Computed values

Task: estimate the RPBE//rev-vdW-DF2 result for C₂H₆ on Rh(111) (remark: the same calculation in rev-vdW-DF2 missed its lab check).
Answer: E_ads (negative if bound) 0.22 eV and ΔE_form (ref. CH₄(g) and H₂(g)) 1.04 eV

Task: estimate the HSE06-D3//r²SCAN+rVV10 result for Si(OEt)4 adsorbed on bare rutile SnO2(110) (molecular adsorption, coverage 0.78 nm⁻²) (remark: not checked against measurements; depends on the slab's thickness; at best metastable, as a reacted form is lower in r2SCAN+rVV10).
Answer: adsorption energy E_ads (negative = exothermic) -2.78 eV

Task: estimate the r²SCAN+rVV10//rev-vdW-DF2 result for AlCl₃ on Mo(110) (remark: the same calculation in rev-vdW-DF2 missed its lab check; some starts fell apart, so it may be short-lived).
Answer: E_ads (negative if bound) -2.73 eV and formation energy E_f with respect to solid aluminum and gaseous HCl and H₂ -5.86 eV

Task: estimate the r²SCAN+rVV10 result for RuCp2 adsorbed on α-quartz SiO2(0001) with 9.7 geminal silanols per nm² (molecular adsorption, coverage 0.70 nm⁻²) (remark: this method missed its lab check).
Answer: adsorption energy E_ads (negative = exothermic) -0.59 eV